Computed values

1T-HfSe2 in P-3m1 / PBE+D3(BJ) / lowest optical phonon frequency at Γ (imaginary shown as negative): 97.93 cm⁻¹
trigonal Te / PBE+D3(BJ) / lowest optical phonon frequency at Γ (imaginary shown as negative): 80.40 cm⁻¹
monoclinic CrF2 (chromium fluoride) in P21/c, no. 14 / PBE+D3(BJ) / lowest optical phonon frequency at Γ (imaginary shown as negative): 54.40 cm⁻¹
tetragonal CdHgSe2 (cadmium mercury selenide) in P-4m2, no. 115, +1% biaxial strain in the (001) plane / GGA-PBE / lowest optical phonon frequency at Γ (imaginary shown as negative): 30.00 cm⁻¹
rhombohedral GaCuSTe in R3m, no. 160, -2% uniaxial strain along [0001] / PET-MAD-S 1.6 (machine-learned potential) / lowest optical phonon frequency at Γ (imaginary shown as negative): 52.20 cm⁻¹
tetragonal Y2Sc5GaN8 (yttrium scandium gallium nitride) in P4/mmm, no. 123 / PET-OMat-S (machine-learned potential) / lowest optical phonon frequency at Γ (imaginary shown as negative): -149.3 cm⁻¹
RbNaHI in P4mm / SevenNet-l3i5+D3(BJ) (machine-learned potential) / lowest optical phonon frequency at Γ (imaginary shown as negative): 31.59 cm⁻¹
cubic ZnCd3Te4 (zinc cadmium telluride) in P-43m, no. 215 / PBE+D3(BJ) / lowest optical phonon frequency at Γ (imaginary shown as negative): 29.58 cm⁻¹
tetragonal Ag2HgI4 (silver mercury iodide) in I-4, no. 82, +2.4% biaxial strain in the (001) plane / GGA-PBEsol / lowest optical phonon frequency at Γ (imaginary shown as negative): 27.99 cm⁻¹
orthorhombic Mn4Li12SO11 in Amm2, no. 38 / MACE-MPA-0 (machine-learned potential) (remark: not the ground state) / lowest optical phonon frequency at Γ (imaginary shown as negative): 13.77 cm⁻¹
tetragonal CdRbClI2 in P4/mmm, no. 123, at 4 GPa / GGA-PBE / lowest optical phonon frequency at Γ (imaginary shown as negative): -39.20 cm⁻¹
hexagonal MgGa2P2 (magnesium gallium phosphide) in P63/mmc, no. 194 / GGA-PBE / lowest optical phonon frequency at Γ (imaginary shown as negative): 53.34 cm⁻¹
rhombohedral Ru4SnSi3 (ruthenium tin silicide) in R3, no. 146 / MACE-MPA-0 (machine-learned potential) / lowest optical phonon frequency at Γ (imaginary shown as negative): 117.6 cm⁻¹
tetragonal CoZrP2 (cobalt zirconium phosphide) in P4/nmm, no. 129 / MACE-MPA-0 (machine-learned potential) / lowest optical phonon frequency at Γ (imaginary shown as negative): 93.37 cm⁻¹
tetragonal ZnCdTe2 (zinc cadmium telluride) in P-4m2, no. 115, +3.6% biaxial strain in the (001) plane / PET-OMat-S (machine-learned potential) / lowest optical phonon frequency at Γ (imaginary shown as negative): 44.79 cm⁻¹
CuPt-ordered GaInP2 in R3m, no. 160, -1.2% biaxial strain in the (10-10) plane / PET-OMat-S+D3(BJ) (machine-learned potential) / lowest optical phonon frequency at Γ (imaginary shown as negative): 47.73 cm⁻¹
trigonal Se in P3221, no. 154 / MACE-MPA-0+D3(BJ) (machine-learned potential) (remark: doubtful: it relaxed to a cell whose proportions differ from the given one's by over 8%) / lowest optical phonon frequency at Γ (imaginary shown as negative): 84.08 cm⁻¹
4H-SiC, +0.8% uniaxial strain along [1-100] / Vashishta (force field) / lowest optical phonon frequency at Γ (imaginary shown as negative): 181.7 cm⁻¹
trigonal SrCdZnAs2 (strontium cadmium zinc arsenide) in P3m1, no. 156 / GGA-PBEsol / lowest optical phonon frequency at Γ (imaginary shown as negative): 57.37 cm⁻¹
Pb3ZrTi2O9 in Cmm2 / GGA-PBE / lowest optical phonon frequency at Γ (imaginary shown as negative): 52.46 cm⁻¹
LiSbTe2 in R-3m / MACE-MPA-0 (machine-learned potential) / lowest optical phonon frequency at Γ (imaginary shown as negative): 40.22 cm⁻¹
Sc2GaN3 in Immm / PET-OMat-S (machine-learned potential) / lowest optical phonon frequency at Γ (imaginary shown as negative): 54.89 cm⁻¹
SnZnTe2 (tin zinc telluride), two-dimensional structure, -1.5% biaxial strain in its plane / GGA-PBE / lowest optical phonon frequency at Γ (imaginary shown as negative): 28.56 cm⁻¹
Si-XII, -1% biaxial strain in the (0001) plane / spline MEAM (force field) (remark: doubtful: this method may have relaxed the cell to another structure than the given one) / lowest optical phonon frequency at Γ (imaginary shown as negative): 277.4 cm⁻¹
tetragonal LiBr2F in P4/mmm, no. 123 / PET-MAD-S 1.6 (machine-learned potential) / lowest optical phonon frequency at Γ (imaginary shown as negative): -273.4 cm⁻¹
rhombohedral intermetallic NiCu3Al in R3m, no. 160 / EAM (force field) / lowest optical phonon frequency at Γ (imaginary shown as negative): 51.57 cm⁻¹
BiSbSe3, two-dimensional structure, +1.5% biaxial strain in its plane / GGA-PBEsol / lowest optical phonon frequency at Γ (imaginary shown as negative): 45.10 cm⁻¹
cubic Sr2TiPbO6 (strontium titanium lead oxide) in Fm-3m, no. 225 / GGA-PBEsol / lowest optical phonon frequency at Γ (imaginary shown as negative): -172.2 cm⁻¹
trigonal Co2RuSi6 (cobalt ruthenium silicide) in P-3m1, no. 164 / MACE-MPA-0 (machine-learned potential) / lowest optical phonon frequency at Γ (imaginary shown as negative): 79.82 cm⁻¹
SnSi2Ge3 in I-4m2 / GGA-PBE / lowest optical phonon frequency at Γ (imaginary shown as negative): 59.77 cm⁻¹
trigonal intermetallic BiAuPdSn in P3m1, no. 156 / PET-MAD-S 1.6 (machine-learned potential) / lowest optical phonon frequency at Γ (imaginary shown as negative): 53.47 cm⁻¹
monoclinic WMo3N4 (tungsten molybdenum nitride) in C2/m, no. 12 / PET-OMAD-S (machine-learned potential) / lowest optical phonon frequency at Γ (imaginary shown as negative): -72.07 cm⁻¹